monoclinic HfO2 in P21/c, Mn on the Hf site (Mn_Hf), spin-polarized, total moment 3 μB at charge state 0 and 4 μB at charge state -1
functional: DFT (r2SCAN)
remark: the host also self-traps holes; such barriers missed their lab check, and real ones can be far lower
classical barrier for hole capture at charge state -1 (configuration-coordinate diagram): 0.13 eV
activation barrier for capture of a hole at charge -1, Marcus model: 0.08 eV